Calculated properties

compound  system  functional  remark  result
clean (111) surface of aluminum  F atom (bonded to Al of the surface) of reacted WF6 (split into F5W (on Al) and F (on Al)), 0.91 nm⁻² coverage  r2SCAN ΔSCF on r2SCAN+rVV10 geometries  its lab check passed, but had no case like this; other products may be lower  core-level F 1s binding energy (from the Fermi level, calibrated to one measured line) 683.61 eV
bare (001) surface of C54-TiSi2  F atom (bonded to Ti of the surface; one of 2 alike) of reacted MoF6 (split into F4Mo (on Si and Ti) and 2 × F (on Ti)), 0.64 nm⁻² coverage  RPBE ΔSCF on r2SCAN+rVV10 geometries  its lab check passed, but had no case like this; the thin slab distorts; the surface is metastable, as it has a lower form; other products may be lower  core-level F 1s binding energy (from the Fermi level, calibrated to one measured line) 683.57 eV
clean monoclinic HfO2(-111) slab  F atom (bonded to Mo, and to Hf of the surface; one of 3 alike) of intact adsorbed MoF6, 0.76 nm⁻² coverage  HSE06 ΔSCF on r2SCAN+rVV10 geometries  its lab check passed, but had no case like this; at best metastable, as a reacted form is lower  core-level F 1s binding energy (from the vacuum level of the adsorbate-free surface, calibrated to one measured line) 690.89 eV
Si(111), with one H on each top Si atom  F atom (bonded to Si of the surface; one of 2 alike) of reacted ClF3 (split into ClF (with no bond to the surface) and 2 × F (on Si)), coverage 0.87 per nm²  r2SCAN ΔSCF on r2SCAN+rVV10 geometries  other products may be lower  core-level F 1s binding energy (from the vacuum level of the adsorbate-free surface, calibrated to one measured line) 690.12 eV
α-cristobalite SiO2(101) with 4.9 F per nm²  surface F atom (bonded to Si; 0.5 Å below the surface's top heavy atom; one of 4 alike)  HSE06 ΔSCF on r2SCAN+rVV10 geometries  its lab check passed, but had no case like this  core-level F 1s binding energy (from the vacuum level, calibrated to one measured line) 693.34 eV
bare TiN (100) substrate  F atom (bonded to N; one of 3 alike) of intact adsorbed NF3, 0.86 nm⁻² coverage  RPBE ΔSCF on r2SCAN+rVV10 geometries  its lab check passed, but had no case like this; at best metastable, as a reacted form is lower  core-level F 1s binding energy (from the Fermi level, calibrated to one measured line) 686.75 eV
hydroxyl-terminated MgO(111) with 13.1 bridging OH groups per square nanometer  F atom (bonded to 3 Mg of the surface; accepting an H bond from O) of reacted HF (split into F (on Mg) and H2O (with OH from the slab, with no bond to the surface)), 1.09 nm⁻² coverage  r2SCAN ΔSCF on r2SCAN+rVV10 geometries  its lab check passed, but had no case like this; other products may be lower  core-level F 1s binding energy (from the vacuum level of the adsorbate-free surface, calibrated to one measured line) 688.21 eV
Mo(110) with one threefold-site O atom per two top-layer Mo atoms (2×1 periodicity)  F atom (bonded to Mo, and to Mo of the surface) of intact adsorbed MoF6, 0.89 nm⁻² coverage  RPBE ΔSCF on r2SCAN+rVV10 geometries  its lab check passed, but had no case like this; partly dissociated, with a bond stretched by over 18%; at best metastable, as a reacted form is lower; a bond of the surface opens  core-level F 1s binding energy (from the Fermi level, calibrated to one measured line) 684.54 eV
fluorinated alpha-Al2O3(0001) with 15.3 × 10¹⁴ bridging F atoms/cm²  surface F atom (bonded to 2 Al; level with the surface's top heavy atom; one of 21 alike)  r2SCAN ΔSCF on r2SCAN+rVV10 geometries  its lab check passed, but had no case like this  core-level F 1s binding energy (from the vacuum level, calibrated to one measured line) 693.02 eV
gaseous fluoromethane (CH3F)  F atom (bonded to C), free molecule  PBEsol ΔSCF on r2SCAN+rVV10 geometries  -  core-level F 1s binding energy (from the vacuum level, calibrated to one measured line) 692.96 eV; core-level F 1s binding-energy shift (relative to F bonded to H in gaseous HF) -1.35 eV
amorphous InGaZnO4 with 6.9 OH groups/nm²  F atom (in F5W; bonded to W; accepting an H bond from O; one of 4 alike) of the adsorbed product of the step O-H* + WF6 → O-WF5* + HF, 0.86 nm⁻² coverage  PBEsol ΔSCF on r2SCAN+rVV10 geometries  its lab check passed, but had no case like this; one small patch, and a learned potential made the glass; the surface is metastable, as it has a lower form; the product may have lower forms  core-level F 1s binding energy (from the vacuum level of the adsorbate-free surface, calibrated to one measured line) 689.86 eV
bare CoSi2(111), ending in a Si-Co-Si trilayer  F atom (in F5W; bonded to W, and to Si of the surface; one of 2 alike) of reacted WF6 (split into F5W (on Co and Si) and F (on Si)), coverage 0.91 per nm²  r2SCAN ΔSCF on r2SCAN+rVV10 geometries  its lab check passed, but had no case like this; other products may be lower  core-level F 1s binding energy (from the Fermi level, calibrated to one measured line) 685.43 eV
bare Ir(111)  F atom (bonded to Ir of the surface) of adsorbed atomic F, coverage 0.98 per nm²  r2SCAN ΔSCF on r2SCAN+rVV10 geometries  its lab check passed, but had no case like this  core-level F 1s binding energy (from the Fermi level, calibrated to one measured line) 681.76 eV
bare W(110)  F atom (bonded to 2 W of the surface) of reacted NF3 (split into N (on W) and 3 × F (on W)), coverage 0.88 per nm²  RPBE ΔSCF on r2SCAN+rVV10 geometries  its lab check passed, but had no case like this; other products may be lower  core-level F 1s binding energy (from the Fermi level, calibrated to one measured line) 684.32 eV
bare AlN (10-10) substrate  F atom (bonded to Al of the surface; F-surface Al 1.68 Å) of reacted SF6 (split into F3S (on N) and 3 × F (on Al)), 1.08 nm⁻² coverage  r2SCAN ΔSCF on r2SCAN+rVV10 geometries  its lab check passed, but had no case like this; other products may be lower  core-level F 1s binding energy (from the vacuum level of the adsorbate-free surface, calibrated to one measured line) 688.70 eV
SiO2 on Si(001) (model 3)  added F atom (bonded to 1 Si at 1.60 Å; 2.0 Å into the amorphous SiO2 from the interface) at a regular Si-Si bond with added F (charge -1; 0.4 Å into the Si from the interface) in a stack  r2SCAN ΔSCF on HSE06 geometries  atoms' shifts narrowly missed their lab check; one small model of the interface; the passivant doesn't stay bonded at the defect; the named bond stays whole, and another breaks  core-level F 1s binding energy (from the valence band maximum of Si, calibrated to one measured line) 685.58 eV